Computed values

the gas-phase dissociation CoCl(CO)3⁻ → CoCl(CO)2⁻ + CO; ωB97M-V//ωB97X-D3(BJ) (remark: not checked against measurements; spin-contaminated); dissociation energy at 0 K 0.95 eV
amorphous SiO2 with 4.1 OH per nm², band of the O-H stretch of OH bonded to Si (2 modes per cell) at the reacting site before the step O-H* + Si(nPr)Cl3 → O-Si(nPr)Cl2* + HCl, 1.5 nm² cell; r²SCAN+rVV10 (remark: one small patch, and a learned potential made the glass); d_avg of the bonds involved in the stretching mode 0.959 angstrom; Cartesian force constant of the bonded pair projected onto the bond axis 50.8 eV/Å²
Ru interstitial in a-Al₃O₃N, defect charge +4, energetically preferred site of each cell, arithmetic mean over cells; DFT-r2SCAN (remark: this method missed its lab check; a learned potential made the glass); shortest Ru–X distance (X = any atom) 1.80 angstrom
bare a-Al₂O₃ surface, Cl atom (bonded to Al, and to Al of the surface) of intact adsorbed AlMe2Cl, coverage 0.90 × 10¹⁴ cm⁻²; HSE06 ΔSCF on r²SCAN+rVV10 geometries (remark: its lab check passed, but had no case like this; one small patch, and a learned potential made the glass; at best metastable, as a reacted form is lower); EB(Cl 2p3/2) (adsorbate-free surface E_vac = 0, calibrated to one experimental line) 205.44 eV